{"formula": "SnHf4S10", "sg": "C2/m, #12", "xc": "rev-vdW-DF2", "volume [Å³ per atom]": 22}
{"formula": "Cd4S3Se", "sg": "R3m", "case": "Al substituting for Cd (site 1 of 8), 1 in 24", "xc": "rev-vdW-DF2", "calculated gap between filled and empty levels [eV]": 0.000}
{"formula": "PtMgAs", "sg": "F-43m, #216", "xc": "GGA-PBEsol", "density of states within about 0.4 eV of the Fermi level [states/eV per atom]": 0.427}
{"formula": "kesterite ZnCu2GeTe4", "case": "Mn-on-Zn substitution, 1/4 substitution", "xc": "BEEF-vdW", "remark": "doubtful: it includes the strain energy of another functional's geometry", "substitution energy [eV]": 0.5}
{"formula": "CuW4Ta5", "sg": "P4/mmm, #123", "case": "(110) facet, 6.8 Å thick film", "xc": "r²SCAN", "work function [eV]": 4.9}
{"formula": "Ge2O3", "sg": "R-3, #148", "case": "2D form, 1L", "xc": "mBEEF", "ionization potential [eV]": 6.5}
{"formula": "Ag7Cu2", "sg": "P-1", "xc": "mTASK", "density of states within about 0.2 eV of the Fermi level [states/eV per atom]": 0.225}
{"formula": "Ni3PtGe2", "sg": "P4mm, #99", "case": "Pb-on-Ge substitution (next to 5 Ni and 4 Pt), 1/8 substitution", "xc": "r²SCAN", "density of states within about 0.4 eV of the Fermi level [states/eV per atom]": 0.315}
{"formula": "Ni5Ir3Si8", "sg": "Cm, #8", "xc": "r²SCAN", "density of states within about 0.4 eV of the Fermi level [states/eV per atom]": 0.215}
{"formula": "Al2BaTe4", "sg": "P4/nbm, #125", "case": "(101) facet, 10.5 Å thick film", "xc": "HSE", "remark": "doubtful: the cells may differ in a second way, such as a distortion that only some of them made, so their differences needn't come from the stated change", "calculated band gap [eV]": 2.4}
{"formula": "Sn2BaTe3", "sg": "Pmc2_1, #26", "case": "neutral Ba vacancy, supercell of 24 atoms", "xc": "HSE", "calculated widest gap near the Fermi level [eV]": 0.669}
{"formula": "InAlPSb", "sg": "Cc", "case": "(010) surface, 8.5 Å film", "xc": "r²SCAN", "electron affinity [eV]": 3.9}
{"formula": "PdCs2S2", "sg": "Cmc2_1, #36", "case": "(100) facet, 5.5 Å thick film", "xc": "HSE12+SOC", "remark": "doubtful: so small a gap may close between the k-points", "calculated band gap [eV]": 0.1}
{"formula": "YLuO3", "sg": "R-3", "xc": "HSEsol", "calculated band gap [eV]": 5.9}
{"formula": "Ti2Ge", "sg": "I4/mmm, #139", "case": "(001) facet, 14.3 Å thick film", "xc": "HSE", "remark": "doubtful: it includes the strain energy of another functional's geometry", "surface energy [J/m²]": 1.7}
{"formula": "SrCaAl4Po8", "sg": "P422", "xc": "r²SCAN", "volume [Å³ per atom]": 36}
{"formula": "Ca2RbCl5", "sg": "Immm, #71", "case": "(100) facet, 8.4 Å thick film", "xc": "HSE12", "electron affinity [eV]": 1.6}
{"formula": "ordered Mo0.875W0.125N", "sg": "C2/m, #12", "xc": "r²SCAN", "calculated band gap [eV]": 0.0}
{"formula": "Al3MoSc4", "sg": "I4/mmm, #139", "xc": "HSE03", "bulk modulus [GPa]": 93}
{"formula": "Ag6AuPd", "sg": "P-6m2, #187", "case": "Zn-on-Au substitution, 1/6 substitution", "xc": "DFT-LDA", "density of states within about 0.4 eV of the Fermi level [states/eV per atom]": 0.276}
{"formula": "Ba2PtPd3Ga4", "sg": "C222", "case": "Cd substituting for Pd (5-fold site), 1 in 9", "xc": "optB88-vdW", "density of states within about 0.4 eV of the Fermi level [states/eV per atom]": 0.523}
{"formula": "Sc4Rh2PdZn", "sg": "R-3m", "case": "Ta substituting for Sc (next to 1 Pd, 4 Rh and 3 Zn), 1 in 16", "xc": "MVS", "density of states within about 0.4 eV of the Fermi level [states/eV per atom]": 0.611}
{"formula": "AgBGeO4", "sg": "I-4, #82", "case": "(100) facet, 4.9 Å thick film", "xc": "LAK", "calculated smallest direct gap [eV]": 2.988}
{"formula": "TaK3Se2Po2", "sg": "Fmm2, #42", "case": "I-on-Po substitution, 1/8 substitution", "xc": "HSE", "lattice constant a [Å]": 11.23, "lattice constant b [Å]": 12.55, "lattice constant c [Å]": 8.767, "mean distance from the doped site to its nearest neighbour [Å]": 2.791, "change in volume per atom [%]": -0.070}
{"formula": "Na2HgSe2", "sg": "I4/mmm", "xc": "r²SCAN", "calculated widest gap near the Fermi level [eV]": 1.449, "calculated gap between filled and empty levels [eV]": 1.449}
{"formula": "Al2AuSc3", "sg": "P4/mmm, #123", "case": "(110) facet, 12.0 Å thick film", "xc": "r²SCAN", "surface energy [J/m²]": 1.4}
{"formula": "Cd2MgSTe2", "sg": "P3m1, #156", "case": "(11-20) facet, 4.4 Å thick film", "xc": "r²SCAN", "electron affinity [eV]": 3.3}
{"formula": "rhombohedral sodium azide", "case": "C-on-N substitution (4-fold site), 1/39 substitution", "xc": "r2SCAN+D3(BJ)-ATM", "net spin moment of the cell [μB]": 1, "largest spin moment on one atom [μB]": 0.277}
{"formula": "In2TlRbI4", "sg": "P2/m, #10", "case": "neutral I vacancy (next to 3 In, 1 Rb and 2 Tl), supercell of 32 atoms", "xc": "HISS", "calculated widest gap near the Fermi level [eV]": 1.704, "calculated gap between filled and empty levels [eV]": 0.732, "net spin moment of the cell [μB]": 1, "largest spin moment on one atom [μB]": 0.145}
{"formula": "Zn6La2Ge3", "sg": "P-62m, #189", "case": "Ga-on-Zn substitution (7-fold site), 1/18 substitution", "xc": "r²SCAN", "density of states within about 0.4 eV of the Fermi level [states/eV per atom]": 0.218}
{"formula": "MgCa2BaSe4", "sg": "Cmcm, #63", "case": "Te-on-Se substitution (next to 4 Ca), 1/16 substitution", "xc": "HSE", "calculated widest gap near the Fermi level [eV]": 2.659, "calculated gap between filled and empty levels [eV]": 2.659}
{"formula": "Sn3Ge2S5Se5", "sg": "Cm, #8", "xc": "rVV10", "volume [Å³ per atom]": 24}